compound  functional  remark  barrier height from the separately adsorbed reactants [eV]
reaction Ru(C2H5)Cp(CO)2* + O* → Ru(C2H5)Cp(CO)* + CO2* on Ru(10-15)  RPBE//rev-vdW-DF2  a lower path, on which other bonds change too, may exist; a much lower path may exist  2.14
reaction ScCl₃* + AlCl₂* → AlCl₃* + ScCl₂* on the Al/Sc-terminated Al₃Sc(111) surface  rev-vdW-DF2  this method missed its lab check; the barrier may be too low, as DFT didn't follow the whole path; the top lies below the separated reactants or products  0.56
the reaction CH3C(O)CHCHCHCH* + O* → CH3C(O)CHCCHCH* + OH* on Ir(111)  r2SCAN+rVV10//rev-vdW-DF2  the same calculation in rev-vdW-DF2 missed its lab check  1.59
surface reaction C₂H₂(ads) + O(ads) → CHC(ads) + OH(ads) on Co(0001)  rev-vdW-DF2  this method missed its lab check  1.45
surface reaction CH₂CCH(ads) + O(ads) → CHCCH(ads) + OH(ads) on Mo(110)  rev-vdW-DF2  this method missed its lab check  1.54
the reaction Rh(CH2CHCHCH2)(Cp)* + H* → Rh(CH2CHCHCH2)* + CpH* on Rh(211)  RPBE//rev-vdW-DF2  the path may rise further; only an estimate, as no saddle converged  1.76
reaction NiCl₂* + SiH₃* → NiCl* + SiH₃Cl* on the Ni/Si-terminated NiSi(111) surface  rev-vdW-DF2  this method missed its lab check; a lower minimum lies just before the saddle; further bonds break past the saddle; the top lies below the separated reactants or products  0.40
SiBr(ads) + H(ads) → HBr(ads) + Si(ads) on Si-terminated TaSi₂(101̄2)  r2SCAN+rVV10//rev-vdW-DF2  the same calculation in rev-vdW-DF2 missed its lab check; the surface itself rearranges; an earlier saddle may be higher  1.86
Langmuir–Hinshelwood step Br* + SiH₄* → SiH₃* + HBr* over silicon-terminated C49-TiSi₂(021) (a < c < b cell)  rev-vdW-DF2  this method missed its lab check; DFT didn't follow the whole path  0.88
AlH(CH₃)₂F + TiF₃ → Al(CH₃)₂F + TiHF₃ reaction with all species adsorbed on Al-terminated Al₃Ti(110)  optB88-vdW//rev-vdW-DF2  the same calculation in rev-vdW-DF2 missed its lab check  0.28
the reaction RuCl2(CO)3* + H* → RuCl(CO)3* + HCl* on Al-terminated RuAl(100)  r2SCAN+rVV10//rev-vdW-DF2  the same calculation in rev-vdW-DF2 missed its lab check; only an estimate, as no saddle converged  1.88
reaction HCl* + O* → OH* + Cl* on Si-terminated hexagonal MoSi2(10-11)  optB88-vdW//rev-vdW-DF2  the same calculation in rev-vdW-DF2 missed its lab check  0.29